compound  case  functional  remark  result
W(110) (clean surface)  bis(tert-butylimido)bis(dimethylamido)molybdenum adsorbed on a full inhibitor layer of butanethiol (bound by BuSH → C4H9S* + ½ H2; 6.1 per nm²), less one molecule per cell,, 1.48 nm² of surface per supercell  transition-state theory on r2SCAN+rVV10  not checked against measurements; the reference layer relaxed to a lower form; with estimated vibrations  log10 k_des (k_des in s⁻¹) for desorption of the intact molecule at 150 °C 11.9
bare amorphous HfO2  reaction Ru(dmbd)(CO)3 → Ru(dmbd)(CO)2* + CO (Ru(dmbd)(CO)3 = tricarbonyl(2,3-dimethylbutadiene)ruthenium), 1.19 nm² cell, gas at 10 Pa  transition-state theory on optB88-vdW//r2SCAN+rVV10  r2SCAN+rVV10 missed its lab check on sticking probabilities; a lower path may exist; one patch of a glass that a learned potential made  kB T² d ln k/dT for the reaction from the adsorbed state at 250 °C 1.24 eV; base-10 logarithm of the unimolecular rate constant from the adsorbed state in s⁻¹ at 250 °C 0.2; log10 of the reverse rate constant in s⁻¹ at 250 °C 9.8; log10 of the reaction probability per surface collision at 250 °C -7.1